| Compound | Symmetry | Method | Mean distance from Sb to its 3 nearest neighbours [Å] | Mean distance from As to its 3 nearest neighbours [Å] |
|---|---|---|---|---|
| Sb$_5$As$_3$Se$_{12}$ | Pm | HSE06+D3 | 2.685 | 2.505 |